Computed values

amorphous GeO2, reaction Ge-O + HCl → Ge-Cl + H-O of one molecule with one Ge-O bond, at one 1.74 Å bond picked as typical, with the attacked Ge bonded to 4 O, and the leaving O to 2 Ge at an angle of 126° to the bond, at the transition state; r2SCAN+rVV10 (remark: a learned potential made the glass; the highest of 2 saddles; the attacked bond doesn't fully break); Ge···O separation of the attacked centre and the leaving atom 1.90 Å; separation between the Ge under attack and the incoming molecule's Cl 2.63 Å; distance between the attacking molecule's chlorine and the transferring hydrogen 2.09 Å; distance d(O–H) between the leaving and transferred atoms 1.00 Å
RhSi (Pnma), Rh migration by the vacancy mechanism, self-diffusion, axes b < a < c; optB86b-vdW on r2SCAN geometries (remark: not checked against measurements; activation energies built on it missed their lab check); migration energy in the (001) plane 2.66 eV; upper bound on the migration barrier for three-dimensional diffusion 3.11 eV
monolayer-H-terminated diamond(111) (one H per top C), C atom (in C2H5Zn; bonded to 2 H, C and Zn) of the adsorbed product of the step C-H* + ZnEt2 → C-ZnEt* + C2H6, 1.14 nm⁻² coverage; r2SCAN on r2SCAN+rVV10 geometries (remark: the product may have lower forms); ground-state partial charge on C from Bader analysis -0.32 e; Bader atomic charge q(C) in the core-hole final state, hole charge counted -1.13 e; increase in the adsorbate's Bader electron population with the core hole (an overestimate of the charge transfer) 0.30
(0001) surface of α-Al2O3, hydroxylated with 15.3 bridging OH per nm², reaction O-H* + SnMe(NMe2)3 → O-SnMe(NMe2)2* + HNMe2 (first ligand exchange), simulation cell of area 1.37 nm²; rev-vdW-DF2//r2SCAN+rVV10 (remark: not checked against measurements); reactant adsorption energy (negative if bound) -1.06 eV; reaction energy ΔE at the best site sampled, with reactants and products at infinite separation -1.32 eV; energy change on going from infinitely separated reactants to surface-bound products, before any desorb -0.39 eV
tetragonal O4SiZr (I4_1/amd, No. 141), nitrogen substitutional on oxygen (N_{O}); DFT-HSE06; shortest N–Si bond length, q = -1 1.66 Å; off-center distance of the N dopant, charge state -1 0.06 Å
atomic nitrogen incorporated interstitially just below the (10-11)-oriented Ru surface, N adlayer at 10.6 at./nm² (7 at./cell), most weakly held atom buried at its energetically preferred site 2.15–4.3 Å down, rest of the layer still on the surface; rev-vdW-DF2; maximal host-lattice displacement u_max produced jointly by all N atoms in the cell 0.31 Å; E_strain of the host lattice (whole cell, due to all N atoms) 2.18 eV
wurtzite OZn (P6_3mc, No. 186), gold substitutional on zinc (Au_{Zn}), charge state +1, off-center Au, free-carrier scattering neglected, defect concentration 1×10²⁰ cm⁻³, directionally averaged; HSE06 (partly with r2SCAN force constants) + T-matrix and Boltzmann transport (remark: the same calculation in r2SCAN missed its lab check on dopants that give free carriers; the defect's scattering is probably a little low); κ_lat at 300 K with the defect modeled as a pure force-constant perturbation 40.3 W/m·K
O vacancy with added NH near the interface of Al2SiO5 on GaN(0001), 0.8 Å into amorphous Al2SiO5 from interface 1 (Ga face, (0001), of GaN); DFT-r2SCAN (remark: one site in one model; the same calculation in HSE06 missed its lab check); Fermi level position above the GaN VBM where the stable charge state changes between +2 and 0 0.55 eV